[r2SCAN+rVV10//rev-vdW-DF2] the reaction cyclo[CH2CH2CH2CH2CHCH]* → cyclo[CH2CH2CH2CHCHCH]* + H* on Ru(10-15) (remark: not checked against measurements): reaction energy for separately adsorbed reactants and products = -0.71 eV
[r2SCAN] a-InGaZnO₄ obtained at a quenching rate of 3 K ps⁻¹, 11 O atoms (those within 4 Å of the defect) at an O vacancy holding one H (charge +1; as H on metal; the missing O was bonded to 2 In and 1 Zn; nearest metals Zn at 1.8 Å, In at 2.1 Å, In at 2.1 Å, Ga at 3.3 Å and Zn at 3.5 Å) (remark: not checked against measurements; a learned potential made the glass; without the cell's charged background, about 0.2 eV higher per unit of positive charge): mean O 1s ΔBE (initial state, same atoms, defective minus defect-free) = 0.21 eV
[ωB97M(2)//PBE0-D3(BJ)] gas-phase reaction GeCl2 → GeCl + Cl: DH_298 (bond dissociation enthalpy) = 395.9 kJ/mol
[RPBE] C dangling bond (three Si back bonds) near the interface of SiO₂ with the polar faces of 4H-SiC, 0.8 Å into the 4H-SiC from interface 2, the C face, (000-1), of 4H-SiC against SiO2, total charge 0, reaction: C• + H2 → C-H + H (remark: one path at one site in one model; the same calculation in HSE06 missed its lab check): initial-state energy, EIS, with the lone neutral dangling bond and H₂ in the gas phase as the energy zero = 1.00 eV, ETS − E(DB⁰) − E(H₂, gas) = 1.02 eV, reaction energy for infinitely separated reactants and products = 0.35 eV
[transition-state theory on HSE06-D3(BJ)//r2SCAN+rVV10] amorphous SiO₂ with a surface OH concentration of 4.1 per nm², reaction O-H* + (O)2HfCl2* → (O)3HfCl* + HCl (later ligand exchange; following O-H* + HfCl4 → O-HfCl3* + HCl and then O-H* + O-HfCl3* → (O)2HfCl2* + HCl; the grafted Hf is bonded to two O and one OH of the surface), 1.45 nm² slab cell (remark: r2SCAN+rVV10 missed its lab check on barriers; one patch of a glass that a learned potential made; the products lie above the transition state): log₁₀ of the first-order rate constant for barrier crossing at 100 °C, in s⁻¹ = 1.2, log₁₀ of the first-order rate constant for barrier crossing at 200 °C, in s⁻¹ = 3.7, log₁₀ of the first-order rate constant for barrier crossing at 300 °C, in s⁻¹ = 5.4, log₁₀ of the first-order rate constant for barrier crossing at 400 °C, in s⁻¹ = 6.6
[TASK] N on O's site near the interface of amorphous HfO2 on amorphous InGaZn4O7, 0.5 Å into the amorphous InGaZn4O7 from interface 1 (remark: one site in one model; a metastable level in HSE06; the glass itself may hold the carrier; the same calculation in HSE06 missed its lab check): defect level (+1/0) above EV of a-InGaZn₄O₇ = 0.60 eV, defect level (0/-1) above EV of a-InGaZn₄O₇ = 0.87 eV
[rev-vdW-DF2] the reaction HCN* → CH* + N* on Si-terminated C49-TiSi2(021) (axes a < c < b): C-N bond length in the transition state (breaking bond) = 1.85 Å, abs(ν_imag) at the TS, rigid slab = 526 1/cm, Bader charge on the adsorbate in the transition state (net) = -2.80 e, ZPE(TS) − ZPE(reactant state) = -0.06 eV
[r2SCAN] polar orthorhombic HfO₂ [Pca2₁], Si_Hf–Si_Hf center, charge 0, C1 symmetry, local vibrational mode: the highest of 2 found about its light atoms, mostly of atoms other than the defect's Si and Si (remark: its lab check passed, but had no case like this): vibrational frequency in the harmonic approximation = 838 1/cm, ω_harm (96-site cell) = 843 1/cm, mode wavenumber in the harmonic approximation when both Si atoms in the defect are ³⁰Si rather than ²⁸Si = 837 1/cm, harmonic vibrational frequency with ¹⁸O substituted for ¹⁶O at an O site 1.72 Å from the defect Si atom = 812 1/cm
[LC-ωPBE-D3(BJ)/SMD//B3LYP-D4] the aqueous cleavage of the Si-N bond of Si(NHSiH3)2(OH)-NHSiH3 (a cluster model of silicon nitride) by water (helped by NH4⁺), 3 further explicit waters, etchant at 1 mol/L, associative path (remark: this method missed its lab check; in ωB97M-V/SMD it lies below a neighboring minimum, so is no barrier from that side): relative free energy of TS2 at 25 °C (Si-N cleavage, separated reactants taken as zero) = 40.7 kJ/mol
[rev-vdW-DF2 on r2SCAN+rVV10 geometries] amorphous carbon-doped silicon oxide (SiCOH) with a methyl/Si molar ratio of one third (represented by Si₃₀C₁₀O₅₅H₃₀), one NO molecule, lowest-energy solute site in one amorphous cell, centred 2.81 Å from the nearest atom of the solute-free host, minimum solute–host separation r(O–H) = 2.53 Å (remark: not checked against measurements; the glass is a bond-switching model; the search can miss sites where the gas takes an electron or reacts): gas insertion energy E_ins (w.r.t. the free gas, negative for binding) = -0.25 eV
[RPBE] the W adatom on bcc W(110), in a larger cell of 126 sites, ideal cut (remark: not checked against measurements): formation energy, with the bulk as the reference state = 1.23 eV
[RPBE on rescaled r2SCAN geometries] excess nitrogen atom in a-TiSi, in one cell, at the highest saddle of the easiest endless path, with nearby atoms Ti 1.93, Si 1.95, Si 2.01, Ti 2.02, Ti 2.04 Å away, without zero-point energy (remark: not checked against measurements; for H in metallic glasses such barriers are mostly above the measured ones; a learned potential made the glass): overall activation barrier per atom for permeation from N₂ in the gas phase = 0.50 eV
[RPBE ΔSCF on r2SCAN+rVV10 geometries] pristine iridium (111) substrate, surface Ir atom (bonded to 9 Ir, and to C of the adsorbate; 0.2 Å above the adsorbate-free surface's top heavy atom) beside intact adsorbed MgCp2, θ = 0.98 nm⁻² (remark: its lab check passed, but had no case like this; partly dissociated, with a bond stretched by over 18%): EB(Ir 4f7/2) (EF = 0, calibrated to one experimental line) = 60.52 eV, Ir 4f7/2 chemical shift referenced to the substrate's own Ir 4f7/2 line = -0.29 eV
[transition-state theory on HSE06-D3(BJ)//r2SCAN+rVV10] W native oxide, modeled as a-WO₃ with 4.1 OH/nm², reaction O-H* + SiMe3(NMe2) → O-SiMe3* + HNMe2 (SiMe3(NMe2) = (dimethylamino)trimethylsilane), at a gas pressure of 10 Pa, in a 1.46 nm² simulation cell (remark: r2SCAN+rVV10 missed its lab check on sticking probabilities; a higher saddle may lie on the way; a lower path may exist; no saddle was found; one patch of a glass that a learned potential made; with estimated vibrations): common logarithm of the net per-site reaction rate in s⁻¹ at 150 °C, competition from other reactions ignored = 4.4, common logarithm of the net per-site reaction rate in s⁻¹ at 250 °C, competition from other reactions ignored = 4.3, common logarithm of the net per-site reaction rate in s⁻¹ at 350 °C, competition from other reactions ignored = 4.2, common logarithm of the net per-site reaction rate in s⁻¹ at 450 °C, competition from other reactions ignored = 3.8
[r2SCAN+rVV10] clean (110) surface of molybdenum, reaction EtSH → C2H5S* + H* (by C-H scission; EtSH = ethanethiol), lateral cell area: 1.12 nm² (remark: not checked against measurements): reaction energy to the adsorbed products, relative to the separated reactants = -2.21 eV
[LC-ωPBE + transition-state theory with a kT/h prefactor] dangling bond on an In atom bonded to two P and one O, close to the interface of In-terminated InP(001) with Al₂O₃, 0.4 Å into the InP from interface 2, the lower cation-terminated (001) face of InP against Al2O3, total charge 0, reaction: In• + H2O → In-OH + H (remark: one path at one site in one model; the released atom ends up bonded, not free; the products have a lower arrangement; not checked against measurements): zero-point-corrected log10 of the reverse reaction rate in s⁻¹ at 125 °C = 7.1, zero-point-corrected log10 of the reverse reaction rate in s⁻¹ at 400 °C = 9.7
[PBE0-D3(BJ)//ωB97X-D3(BJ)] electron-impact cracking of ZrI₃ gas to ZrI₂⁺ + I + 2e⁻ (remark: not checked against measurements; includes a large, rough spin-orbit shift): thermochemical threshold Eth(0 K) = 10.70 eV
[r2SCAN-D4//PBE0-D3(BJ)] gas-phase reaction Si2H6 + NH3 → SiH2(SiH3)(NH2) + H2 (remark: not checked against measurements; the barrier from the reactants' complex may be much higher): one-step barrier height in enthalpy at 298 K with respect to the free reactants = 146.3 kJ/mol
[binary-encounter-Bethe (BEB) theory on Hartree-Fock orbitals with an ωB97M-V threshold] gaseous IrCp(thf), name: (cyclopentadienyl)(tetrahydrofuran)iridium (remark: not checked against measurements; Hartree-Fock's electronic state may differ from DFT's; a ground state's spin is unsure): electron-impact TICS at 8 eV = 1.26 Å², electron-impact TICS at 10 eV = 2.76 Å², electron-impact TICS at 12 eV = 4.57 Å², electron-impact TICS at 15 eV = 7.50 Å², electron-impact TICS at 20 eV = 13.3 Å², electron-impact TICS at 30 eV = 22.0 Å²
[HISS] Si, Mn_Si defect, net spin moment: 4 μB for charge -1, 5 μB for charge -2: configuration-coordinate difference ΔQ between the q = -1 and q = -2 equilibrium geometries = 1.32 amu^½ Å, largest atomic displacement between the -1 and -2 charge states = 0.07 Å
[HSE06 on r2SCAN+rVV10 geometries] (Al, Cl)-codoped TiO₂ in the α-PbO₂ structure (2 Al_Ti + 2 Cl_O in 8 f.u.), lowest-energy configuration found, relaxed to zero stress, space group P1̄ (remark: not checked against measurements; the α-PbO2-type cell is partly reconstructed; the α-PbO2-type cell's phonons weren't tested): computed E_gap = 4.1 eV
[optB88-vdW//rev-vdW-DF2] CNC(CH₂)NC* dissociation into CH₂CNC* and CN* on the Co/Si-terminated CoSi(100) surface (remark: not checked against measurements): reaction energy for separately adsorbed reactants and products = -0.10 eV
[r2SCAN+rVV10//rev-vdW-DF2] an adlayer of acac on Sc/Si-terminated ScSi(010) (axes c < a < b), 1.6 nm² cell, acac: acetylacetonate (remark: not checked against measurements): mean energy of formation per adspecies at a surface density of 0.6 nm⁻², relative to CH₄(g), H₂O(g) and H₂(g) = 2.74 eV, mean energy of formation per adspecies at a surface density of 2.5 nm⁻², relative to CH₄(g), H₂O(g) and H₂(g) = 2.63 eV, mean energy of formation per adspecies at a surface density of 3.1 nm⁻², relative to CH₄(g), H₂O(g) and H₂(g) = 2.77 eV
[r2SCAN+rVV10] P21/c ZrO₂, in-plane lattice fixed to the polar phase's (111) plane at +2% biaxial strain, most stable orientation of this phase (remark: not checked against measurements): film energy relative to the polar orthorhombic phase (Pca2_1) film = -13.9 meV per formula unit